DFT results

an independent-particle absorption spectrum (r2SCAN+rVV10, shifted to HSE06's gap) predicts that CsAlS2 (C2/c) has a calculated absorption onset offset E_onset − Eg of 0.35 eV, a 589 nm birefringence of 0.064 and an index of refraction n for 589 nm light of 1.96.
r²SCAN gives rhombohedral LaGaO3 (R-3c) a calculated Kane energy EP of the lowest direct interband transition of 2.38 eV.
HSE gives ordered MgTe0.8S0.2 (I-4) a calculated minimum direct energy gap of 3.30 eV.
HSE predicts that weberite Pb2Sb2O7 (Ima2) has a κ_lat (a axis, 300 K, HSE06 BTE) of 1.94 W/mK, a κ_lat along the b axis at 300 K from the phonon Boltzmann equation in HSE06 of 1.54 W/mK, a BTE-predicted c-direction phonon thermal conductivity κph at 300 K in HSE06 of 1.63 W/mK, a mean free path above which phonons carry half of the heat at 300 K (Boltzmann transport, HSE06) of 3.2 nm, an isotopically pure mean κL at 300 K (HSE06, BTE) of 1.70 W/mK and a four-phonon scattering fraction for heat-carrying phonons at 300 K (BTE, HSE06) of 16.0 %.